Simulation summary

| Compound | Symmetry | System | expt. | Theory | Remark | Calculated band gap [eV] |
|---|---|---|---|---|---|---|
| ordered Zr$_{0.5}$Ti$_{1.5}$B | P$\bar{1}$ | under biaxial strain of +1.5% in the (100) plane, other dimensions fixed | - | HSE06 | - | 0.0 |
| C$_{6}$H$_{4}$BCl$_{3}$N$_{2}$Te | C2/m | - | - | HSE06+D3(BJ) | - | 1.9 |
| CuNiO2 | Pmmm | - | CuNiO2 (phase not stated): band gap = 2.4 eV (sol-gel film on p-Si) | HISS | - | 0.0 |
| ordered MoS$_{0.5}$Se$_{1.5}$ | P2$_{1}$/m | - | - | B3PW91 | - | 1.9 |
| chalcostibite CuSbS$_{2}$ | - | under uniaxial strain of -1.2% in the [010] direction | unstrained CuSbS2 (Pnma): band gap = 1.5 eV (approximate) | HSE06 | - | 1.8 |
| CaZrNb2O8 | I-4m2 | - | - | rSCAN | - | 3.7 |
| Ag1 Al2 La1 Pt2 | P$\bar{3}$m1 | at the lattice parameters of MgLaPt$_{2}$Al$_{2}$ | - | HSE06 | - | 0.0 |
| TiFe2Cd | P4/mmm | - | - | MS1 | doubtful | 0.0 |
| ordered Ga$_{0.5}$In$_{0.5}$P$_{0.5}$As$_{0.5}$ | Pmm2 | at p = 0.5 GPa | - | WC | - | 0.2 |
| Ba2Mg4CoPt | Amm2 | Amm2 order with 67% unlike pairs | - | HSE06 | - | 0.0 |
| As3 Ga1 In2 | C2/m | -2% equibiaxial strain in (001) | - | HSE06 | - | 0.0 |
| Cd3 F6 S2 Si1 | P$\bar{3}$m1 | at the lattice parameters of Hg$_{3}$SiS$_{2}$F$_{6}$ | - | MS0 | - | 3.6 |
| LiBGeS4 | C2 | - | - | HSE06 | - | 2.2 |
| Al5 Rh2 Ti1 | Cm | uniaxial ε_[001] = +1.6%, ε$_{⊥}$ = 0 | - | HSE06 | - | 0.0 |
| Fe1 Ni6 Pd2 | C2/m | - | - | PBEsol+DMFT | - | 0.0 |
| Ba1 Cl1 Se1 | C2/m | - | - | HSE06 | - | 2.9 |
| ordered Cd$_{0.75}$Zn$_{0.25}$S$_{0.5}$Te$_{0.5}$ | R3m | +1% equibiaxial strain in (0001) | - | HISS+SOC | - | 1.0 |
| ordered Mg$_{0.5}$Zn$_{0.5}$ZrPt$_{2}$ | R$\bar{3}$m | R$\bar{3}$m-ordered, unlike-pair fraction 50% | - | HSEsol | - | 0.0 |
| Cu6 Ni1 Zn1 | P4/mmm | under biaxial strain of +1.5% in the (001) plane, other dimensions fixed | - | BLYP | - | 0.0 |
| B2 Ga2 N5 Sc1 | R3m | at the lattice parameters of Ga$_{2}$AlB$_{2}$N$_{5}$ | - | PBEsol | - | 2.2 |
| ordered Hf$_{1.5}$Ti$_{0.5}$CrSi$_{2}$ | Amm2 | under uniaxial strain of +2% in the [100] direction | - | AM05 | - | 0.0 |
| hexagonal WSi2 | P6222 | -1% uniaxial strain along [0001] | WSi2 (hexagonal, P6222): band gap = 0.4 eV (film, thermal gap from intrinsic region above 800 K, metastable phase, sheet resistivity vs temperature) | HSE06 | - | 0.4 |
| Au1 Ga1 Te2 | I$\bar{4}$2d | - | - | LDA | - | 0.0 |
| ordered Mg$_{0.2}$Cd$_{0.8}$S$_{0.4}$Se$_{0.6}$ | R3m | - | - | GW (G0W0@r2SCAN) | - | 1.9 |